Simulation summary

Sn2Si5 in P1, B substituting for Si (site 10 of 10), 1 in 20 by r2SCAN → density of states within about 0.4 eV of the Fermi level 0.095 states/eV per atom
Ta₄RhSn in I422 by optPBE-vdW → density of states within about 0.4 eV of the Fermi level 0.899 states/eV per atom
Ba3Pt7Pd2 in C2/m, neutral Pt vacancy (7-fold site), 36-atom cell by r2SCAN → density of states within about 0.4 eV of the Fermi level 0.503 states/eV per atom
In₆Ga₂N₅As₃ in P3m1, V_{In} (q = 0) defect (site 3 of 6), 48-atom simulation cell by HSE06 → density of states within about 0.4 eV of the Fermi level 0.197 states/eV per atom
Ba₃Pt₄Sn₄ in I4̄2m by HISS → density of states within about 0.4 eV of the Fermi level 0.534 states/eV per atom
AgAl in Pm3̄m by r²SCAN+rVV10 (remark: doubtful) → density of states within about 0.4 eV of the Fermi level 0.429 states/eV per atom
NpNi₂Si₂ in I4/mmm by r2SCAN → density of states within about 0.4 eV of the Fermi level 0.996 states/eV per atom, spin polarisation near the Fermi level -11.96 %, largest spin moment on one atom 3.501 μB
V₇Rh in Im3̄m by HSEsol → density of states within about 0.4 eV of the Fermi level 0.896 states/eV per atom
Ba₆RuOsN₆O in R3 by LDA → density of states within about 0.4 eV of the Fermi level 0.702 states/eV per atom, largest spin moment on one atom 0.001 μB
In₅Ga₃Te₈ in I4/mmm, V_{Ga} (q = 0) defect (site 2 of 2), 32-atom simulation cell by HSE06 → density of states within about 0.4 eV of the Fermi level 0.326 states/eV per atom
ScAg₄ in I4/m by HISS → density of states within about 0.4 eV of the Fermi level 0.282 states/eV per atom
PdNi4AlP in P4/mmm, Ga substituting for Al, 1 in 4 by HSE06 → density of states within about 0.4 eV of the Fermi level 0.139 states/eV per atom
Ca₂IrPd₃Ga₄ in C222, Sn_{Ga} defect (site 1 of 3), substitution level 1/12 by PBEsol → density of states within about 0.4 eV of the Fermi level 0.437 states/eV per atom
Ir₅Co₉ in P3m1, Au_{Ir} defect (site 3 of 5), with 20% gold by PBEsol → density of states within about 0.4 eV of the Fermi level 1.169 states/eV per atom, spin polarisation near the Fermi level -16.65 %, net spin moment of the cell 15.44 μB, largest spin moment on one atom 1.747 μB
LaAg₂Al₂ in I4/mmm by r²SCAN+SOC → density of states within about 0.4 eV of the Fermi level 0.570 states/eV per atom
MoCrPt₁₄ in P4/mmm, V_{Pt} (q = 0) defect (site 3 of 5), 32-atom simulation cell by r²SCAN+rVV10 → density of states within about 0.4 eV of the Fermi level 1.113 states/eV per atom, spin polarisation near the Fermi level 12.48 %, largest spin moment on one atom 3.174 μB